DFT results

When VMgTlCl6 (C2/c) is calculated with r²SCAN+U+rVV10, the theoretical band gap is 1.36 eV.
When hexagonal CuS is calculated with hybrid DFT (HSE06), the theoretical band gap is 0.00 eV.
When Ni5Co2Fe (Pbam) is calculated with hybrid DFT (HSE06), the theoretical band gap is 0.00 eV.
When GaAgO2 (R3m) is calculated with hybrid DFT (HSE06), the theoretical band gap is 1.81 eV. In experiments on GaAgO2 (α, delafossite, R-3m), the band gap is 2.38 eV.
When RhAl3S6 (R-3) is calculated with hybrid DFT (HSE06), the theoretical band gap is 1.94 eV.
When orthorhombic Fe7C3 (Pnma) is calculated with DFT (r2SCAN), the theoretical band gap is 0.00 eV.
When Sc3TeS (P2_1/m) is calculated with hybrid DFT (HSE06), the theoretical band gap is 0.00 eV.
We ran hybrid DFT (HSE06) on SrAg2Rb2Cl6 (C2/m) and found that its theoretical band gap is 4.37 eV.
We ran hybrid DFT (HSE06) on Ag2VO2(PO4) (C2/m) and found that its theoretical band gap is 3.27 eV.
When MoVGaO6 (P4_2nm) is calculated with r²SCAN+U, the theoretical band gap is 1.31 eV.
We ran DFT (r2SCAN) on Ag3PtCa4 (P4/mmm) and found that its theoretical band gap is 0.00 eV.
When RhPtCa2O6 (C2/m) is calculated with hybrid DFT (HSE06), the theoretical band gap is 1.57 eV.